Computed values

At the MACE-MPA-0 (machine-learned potential) level, KCrSe2 (R-3m) shows a volume of 23.8 Å³ per atom. At the SevenNet-0 (machine-learned potential) level, Pb2HfTiSe6 (Pmm2) shows a formation energy of -0.83 eV per atom.